[GGA-PBEsol] Si(001)-2×1 with all other surface sites capped by H, band of the Si-Si stretch of SiH3 bonded to Si (mixed with the motion of the slab's own bonds; one mode per cell) at the reacting site after the step Si2H6(g) → SiH3* + SiH3* (at the two atoms of one dimer (bare Si and bare Ge)), 2.4 nm² per periodic cell (remark: not checked against measurements; the product may have lower forms; rough, from few k-points): absolute IR intensity A per cell (E ∥ surface, both directions summed) = 1.3 km/mol
[r2SCAN+rVV10] amorphous SiO2 with 4.1 OH/nm², band of the bend of OH bonded to Si (mixed with the Si-O stretch of OH bonded to Si; motion of the slab's own bonds; one mode per cell) at the reacting site after the step O-H* + SiCl4 → O-SiCl3* + HCl, 1.5 nm² per periodic cell (remark: not checked against measurements; one small patch, and a learned potential made the glass; the product may have lower forms; less sure, as it couples to atoms that were held): infrared intensity per cell for polarization perpendicular to the surface = 0.0 km/mol